Within rev-vdW-DF2, a single H atom bound to the Al/Rh-terminated RhAl(110) slab already bearing 9.9 F adatoms per nm² (cell cross-section 1.01 nm^2) (remark: the surface itself rearranges; the layer has a lower arrangement that the search missed; the search may have missed a lower arrangement of the layer; may include a further rebuilding of the surface) is found to have a shortest H–Rh bond length between adsorbate and surface of 1.62 Å and a shortest H–Al bond length between adsorbate and surface of 2.02 Å.